Computed values

| crystal | space group | method | remark | ΔH_mix relative to Mg3Pt2Au (P4/mmm) and Cd3Pt2Au (P4/mmm) [meV per atom] |
|---|---|---|---|---|
| Mg3Cd3Pt4Au2 | I4/mmm, no. 139 | GGA-PBEsol | doubtful | -12.35 |